Compound & System & Method & Remark & Result \\
\hline
an isolated pair of neutral Xe and Cs atoms & lowest electronic state found, relative to the separate atoms & scalar-relativistic Hartree-Fock & not checked against measurements & interaction energy at a separation of 0.35 Å 10525.1 eV; interaction energy at a separation of 0.4 Å 7330.3 eV; interaction energy at a separation of 0.45 Å 5261.0 eV; interaction energy at a separation of 0.5 Å 3858.9 eV; interaction energy at a separation of 0.6 Å 2144.4 eV; interaction energy at a separation of 0.7 Å 1315.2 eV \\
Al + Sc system (two neutral atoms in free space) & lowest electronic state found, relative to the separate atoms & scalar-relativistic Hartree-Fock & not checked against measurements & interaction energy at a separation of 0.45 Å 864.7 eV; interaction energy at a separation of 0.5 Å 639.2 eV; interaction energy at a separation of 0.6 Å 377.9 eV; interaction energy at a separation of 0.7 Å 244.9 eV; interaction energy at a separation of 0.8 Å 168.7 eV; interaction energy at a separation of 0.9 Å 116.5 eV \\
Ge + Mo system (two neutral atoms in free space) & lowest electronic state found, relative to the separate atoms & scalar-relativistic MP2 & not checked against measurements & interaction energy at a separation of 0.45 Å 2848.3 eV; interaction energy at a separation of 0.5 Å 2100.1 eV; interaction energy at a separation of 0.6 Å 1103.5 eV; interaction energy at a separation of 0.7 Å 618.7 eV; interaction energy at a separation of 0.8 Å 371.5 eV; interaction energy at a separation of 0.9 Å 233.3 eV \\
an isolated pair of neutral Mg and Mn atoms & lowest electronic state found, relative to the separate atoms & scalar-relativistic LDA & not checked against measurements & interaction energy at a separation of 2.8 Å -0.340 eV; interaction energy at a separation of 3 Å -0.379 eV \\
Xe + Ba system (two neutral atoms in free space) & lowest electronic state found, relative to the separate atoms & scalar-relativistic Hartree-Fock & not checked against measurements & interaction energy at a separation of 2.4 Å 5.722 eV; interaction energy at a separation of 2.6 Å 3.305 eV; interaction energy at a separation of 2.8 Å 1.955 eV; interaction energy at a separation of 3 Å 1.208 eV; interaction energy at a separation of 3.25 Å 0.720 eV; interaction energy at a separation of 3.5 Å 0.475 eV \\
K + I system (two neutral atoms in free space) & lowest electronic state found, relative to the separate atoms & scalar-relativistic ωB97M-V & not checked against measurements & interaction energy at a separation of 2 Å 4.199 eV; interaction energy at a separation of 2.2 Å 0.327 eV; interaction energy at a separation of 2.4 Å -1.798 eV; interaction energy at a separation of 2.6 Å -2.888 eV \\
Ti + Mo system (two neutral atoms in free space) & lowest electronic state found, relative to the separate atoms & scalar-relativistic MP2 & not checked against measurements; far from CCSD(T), as second order isn't enough & interaction energy at a separation of 1.2 Å 30.92 eV; interaction energy at a separation of 1.3 Å 14.75 eV; interaction energy at a separation of 1.4 Å 4.740 eV; interaction energy at a separation of 1.5 Å -1.198 eV; interaction energy at a separation of 1.6 Å -4.420 eV; interaction energy at a separation of 1.8 Å -4.813 eV \\
an isolated pair of neutral K and Ga atoms & lowest electronic state found, relative to the separate atoms & scalar-relativistic CCSD(T) & not checked against measurements & interaction energy at a separation of 0.2 Å 10953.4 eV; interaction energy at a separation of 0.25 Å 6701.2 eV; interaction energy at a separation of 0.3 Å 4320.1 eV; interaction energy at a separation of 0.35 Å 2935.7 eV; interaction energy at a separation of 0.4 Å 2091.5 eV; interaction energy at a separation of 0.45 Å 1540.1 eV \\
Al + Y system (two neutral atoms in free space) & lowest electronic state found, relative to the separate atoms & scalar-relativistic PBE0 & not checked against measurements & interaction energy at a separation of 0.5 Å 1041.5 eV; interaction energy at a separation of 0.6 Å 583.7 eV; interaction energy at a separation of 0.7 Å 350.8 eV; interaction energy at a separation of 0.8 Å 227.5 eV; interaction energy at a separation of 0.9 Å 154.9 eV; interaction energy at a separation of 1 Å 106.7 eV \\
B + K system (two neutral atoms in free space) & lowest electronic state found, relative to the separate atoms & scalar-relativistic ωB97M-V & not checked against measurements & interaction energy at a separation of 1.3 Å 8.736 eV; interaction energy at a separation of 1.4 Å 6.271 eV; interaction energy at a separation of 1.5 Å 4.552 eV; interaction energy at a separation of 1.6 Å 3.259 eV; interaction energy at a separation of 1.8 Å 1.418 eV; interaction energy at a separation of 2 Å 0.269 eV \\
Y + I system (two neutral atoms in free space) & lowest electronic state found, relative to the separate atoms & scalar-relativistic CCSD(T) & not checked against measurements & interaction energy at a separation of 0.9 Å 395.3 eV; interaction energy at a separation of 1 Å 263.6 eV; interaction energy at a separation of 1.1 Å 181.2 eV; interaction energy at a separation of 1.2 Å 126.1 eV; interaction energy at a separation of 1.5 Å 43.57 eV; interaction energy at a separation of 1.6 Å 29.82 eV \\
Cs + Pt system (two neutral atoms in free space) & lowest electronic state found, relative to the separate atoms & scalar-relativistic LDA & not checked against measurements & interaction energy at a separation of 0.9 Å 541.0 eV; interaction energy at a separation of 1 Å 338.1 eV; interaction energy at a separation of 1.1 Å 212.0 eV \\